Simulation summary

VReS3Se [P3m1, trigonal] by PBEsol+SOC -> average DOS within approximately ±0.2 eV of the Fermi level 0.849 states/eV per atom
Zn4FeMn [P4/mmm, tetragonal] by r2SCAN meta-GGA -> average DOS within approximately ±0.2 eV of the Fermi level 0.453 states/eV per atom, spin polarization near the Fermi level -45.58 %, maximum local spin moment 3.890 μ_B
AgZrCd [P63/mmc, hexagonal] by BLYP -> average DOS within approximately ±0.2 eV of the Fermi level 0.526 states/eV per atom
Ta4GeSiN2 [P-6m2, hexagonal], in the V4GeSiN2 lattice by DFT (PBEsol) -> average DOS within approximately ±0.2 eV of the Fermi level 0.478 states/eV per atom
rutile-type ruthenium dioxide, (001) biaxial strain, ε = -1.5% by r²SCAN+SOC -> average DOS within approximately ±0.2 eV of the Fermi level 0.481 states/eV per atom, elastic strain energy 6.621 meV/atom, average of the two in-plane principal stresses (tension taken as positive) -7.064 GPa
HfY2As3 [P-3m1, trigonal], in the Y2HfP3 lattice by r2SCAN meta-GGA -> average DOS within approximately ±0.2 eV of the Fermi level 0.242 states/eV per atom, direction-averaged Drude plasma frequency 4.134 eV, unscreened plasma energy in the basal plane 4.544 eV, Drude plasma energy ħω_p along the c axis 3.157 eV, direction-averaged resistivity scaling figure of merit (ρ0λ) 22.79 10⁻¹⁶ Ω m², ρλ figure of merit for basal-plane transport 18.88 10⁻¹⁶ Ω m²
AuV4C2P [P-6m2, hexagonal], in the Ta4AuC2P lattice by HSE06 hybrid DFT -> average DOS within approximately ±0.2 eV of the Fermi level 0.460 states/eV per atom
Hf3C2 [R3m, rhombohedral] by HSE06 hybrid DFT -> average DOS within approximately ±0.2 eV of the Fermi level 0.458 states/eV per atom
Al3Fe2Ca [P4/mmm, tetragonal] by HISS -> average DOS within approximately ±0.2 eV of the Fermi level 0.205 states/eV per atom, spin polarization near the Fermi level 7.83 %, modulus of rigidity (Hill average) 54.88 GPa, Hill Young's modulus EH 131.5 GPa, elastic modulus C11 116.2 GPa, elastic modulus C12 65.78 GPa
Y2LaNC2 [P-3m1, trigonal], (0001) biaxial strain, ε = -1% by AM05 -> average DOS within approximately ±0.2 eV of the Fermi level 1.074 states/eV per atom, elastic strain energy 2.362 meV/atom, average of the two in-plane principal stresses (tension taken as positive) -2.431 GPa
Zr4N3 [R-3m, rhombohedral], in the Ti4N3 lattice by SOGGA -> average DOS within approximately ±0.2 eV of the Fermi level 0.424 states/eV per atom
SnZrSc [I4mm, tetragonal] by DFT (PBEsol) -> average DOS within approximately ±0.2 eV of the Fermi level 1.520 states/eV per atom, average electron speed at the Fermi level 2.326 10⁵ m/s
ScGeO [P4/nmm, tetragonal] by r2SCAN meta-GGA (remark: doubtful) -> average DOS within approximately ±0.2 eV of the Fermi level 0.356 states/eV per atom
TaZrC [P21/m, monoclinic] by optB88-vdW -> average DOS within approximately ±0.2 eV of the Fermi level 0.781 states/eV per atom
Sc2RuPt [P4/mmm], +1% biaxial strain in the (100) plane by DFT (PBEsol) (remark: doubtful) -> average DOS within approximately ±0.2 eV of the Fermi level 0.243 states/eV per atom, average electron speed at the Fermi level 5.136 10⁵ m/s
Ge3Si2C [P3m1, trigonal] by HISS -> average DOS within approximately ±0.2 eV of the Fermi level 0.019 states/eV per atom, modulus of rigidity (Hill average) 77.02 GPa, Hill Young's modulus EH 186.4 GPa, elastic modulus C11 205.2 GPa, elastic modulus C12 53.84 GPa, elastic modulus C13 46.52 GPa
InMg7 [Fm-3m, cubic] by rSCAN -> average DOS within approximately ±0.2 eV of the Fermi level 0.399 states/eV per atom
Zr2C (dizirconium carbide) [P-31m, trigonal] by HSE06 hybrid DFT -> average DOS within approximately ±0.2 eV of the Fermi level 0.747 states/eV per atom
PtRhWV [Pmmm, orthorhombic] by HSE06 hybrid DFT -> average DOS within approximately ±0.2 eV of the Fermi level 0.388 states/eV per atom, average electron speed at the Fermi level 7.350 10⁵ m/s
PdGe (palladium monogermanide) [P213, cubic], under 15 GPa pressure by r2SCAN meta-GGA -> average DOS within approximately ±0.2 eV of the Fermi level 0.277 states/eV per atom
Na [Im-3m], -2.25% biaxial strain in the (111) plane by HSE06 hybrid DFT -> average DOS within approximately ±0.2 eV of the Fermi level 0.399 states/eV per atom, average electron speed at the Fermi level 12.27 10⁵ m/s
FeMn3Sc2 [R-3m, rhombohedral] by DFT (PBEsol) -> average DOS within approximately ±0.2 eV of the Fermi level 1.073 states/eV per atom, spin polarization near the Fermi level 34.73 %, modulus of rigidity (Hill average) 48.43 GPa, Hill Young's modulus EH 132.8 GPa, elastic modulus C11 235.0 GPa, elastic modulus C12 163.8 GPa
TiMoSi3C5 [P3m1] by r2SCAN meta-GGA -> average DOS within approximately ±0.2 eV of the Fermi level 0.299 states/eV per atom
NiAuO2 [P63/mmc, hexagonal], in the AuRhO2 lattice by r2SCAN meta-GGA -> average DOS within approximately ±0.2 eV of the Fermi level 0.475 states/eV per atom, spin polarization near the Fermi level 71.12 %, maximum local spin moment 1.241 μ_B